At the r2SCAN level, a (110)-oriented film of BiSnInMg (thickness ≈ 7 Å, indices referred to the ordered cell, Tl substituted for the outermost In) (remark: doubtful) shows a mean density of states in a window of roughly ±0.2 eV centred on E_F of 0.481 states/eV per atom.

According to r2SCAN+SOC, the RuTa₈(110) surface [I4/mmm, no. 139] (t_film = 6.9 Å) has a mean density of states in a window of roughly ±0.2 eV centred on E_F of 1.072 states/eV per atom.

According to PBEsol, the IrNbB₃(001) surface [Cmcm, no. 63] (t_film = 9.5 Å) has a mean density of states in a window of roughly ±0.2 eV centred on E_F of 0.244 states/eV per atom.

According to HSE06, the PdTiGe(112̄0) surface [P6̄m2, no. 187] (t_film = 10.6 Å) has a mean density of states in a window of roughly ±0.2 eV centred on E_F of 0.204 states/eV per atom.

According to N12, the (100) surface of YCu4As2 [P42/mnm] (11.0 Å film) has a mean density of states in a window of roughly ±0.2 eV centred on E_F of 0.248 states/eV per atom.

According to r2SCAN+D3(BJ)-ATM, the MoW₂Ta(110) surface [P4mm, no. 99] (t_film = 9.0 Å) has a mean density of states in a window of roughly ±0.2 eV centred on E_F of 0.647 states/eV per atom.

At the rVV10+SOC level, the orthorhombic UB₂C(001) surface (t_film = 12.2 Å) shows a mean density of states in a window of roughly ±0.2 eV centred on E_F of 1.449 states/eV per atom.

At the PBEsol level, the CuSc₂Ge₂(010) surface [C2/m, no. 12] (t_film = 4.0 Å) shows a mean density of states in a window of roughly ±0.2 eV centred on E_F of 0.772 states/eV per atom.

At the TM level, the (110) surface of CaZnSn [F-43m] (11.7 Å film) shows a mean density of states in a window of roughly ±0.2 eV centred on E_F of 0.183 states/eV per atom.

According to vdW-DF-C09, VWAl [P3m1] has a mean density of states in a window of roughly ±0.2 eV centred on E_F of 0.447 states/eV per atom and a Fermi-surface average of v_F of 3.962 10⁵ m/s.

According to r2SCAN, the ordered Hf₀.₇₅Zr₀.₂₅Fe(110) surface [P4/mmm, no. 123] (t_film = 4.4 Å) (remark: doubtful) has a mean density of states in a window of roughly ±0.2 eV centred on E_F of 0.965 states/eV per atom.

According to LDA, Ta₂ZrC₃ [I4/mmm, no. 139] has a mean density of states in a window of roughly ±0.2 eV centred on E_F of 0.307 states/eV per atom.

At the r2SCAN+D3(BJ) level, a 2D sheet of TaZr₃Se₇Te [Cm, no. 8] (layer count 2) shows a mean density of states in a window of roughly ±0.2 eV centred on E_F of 0.323 states/eV per atom.

At the r2SCAN level, the AgBaSi(100) surface [Immm, no. 71] (t_film = 6.7 Å) shows a mean density of states in a window of roughly ±0.2 eV centred on E_F of 0.635 states/eV per atom.

According to LDA, RuNi4 [I4/m] has a mean density of states in a window of roughly ±0.2 eV centred on E_F of 1.541 states/eV per atom.

According to HSE06+D3(BJ), PtTe2 [P63mc] has a mean density of states in a window of roughly ±0.2 eV centred on E_F of 0.232 states/eV per atom.

At the HISS+SOC level, a (100) film of NbNiAs (about 9 Å thick, with Ge for the outermost As) shows a mean density of states in a window of roughly ±0.2 eV centred on E_F of 0.333 states/eV per atom.

According to HSE06, the La₃GeS₂(112̄0) surface [P3̄m1, no. 164] (t_film = 4.2 Å) (remark: doubtful) has a mean density of states in a window of roughly ±0.2 eV centred on E_F of 0.380 states/eV per atom.

At the r2SCAN level, the Mo₂Sb₃(100) surface [C2/m, no. 12] (t_film = 17.8 Å) shows a mean density of states in a window of roughly ±0.2 eV centred on E_F of 0.420 states/eV per atom.

At the r2SCAN+D3(BJ)-ATM level, the Ti₃Zr₂Ge₄(010) surface [P2₁/c, no. 14] (t_film = 10.3 Å) shows a mean density of states in a window of roughly ±0.2 eV centred on E_F of 0.709 states/eV per atom.

According to PBEsol, the (001) surface of CoCu2 [I4/mmm] (22.0 Å film) has a mean density of states in a window of roughly ±0.2 eV centred on E_F of 0.862 states/eV per atom, a spin polarization near the Fermi level of -62.51 % and a maximum spin magnetic moment on a single atom of 1.583 μ_B.

According to r2SCAN+SOC, the GaSc₄C₂Sb(112̄0) surface [P6̄m2, no. 187] (t_film = 5.0 Å) has a mean density of states in a window of roughly ±0.2 eV centred on E_F of 0.314 states/eV per atom.

At the HSE06 level, the In₄Ti₅(110) surface [I4/mmm, no. 139] (t_film = 7.1 Å) shows a mean density of states in a window of roughly ±0.2 eV centred on E_F of 0.689 states/eV per atom.

According to PBEsol, a (110) film of V2MoMn (about 8 Å thick, with Hf for the outermost Mn) has a mean density of states in a window of roughly ±0.2 eV centred on E_F of 1.058 states/eV per atom.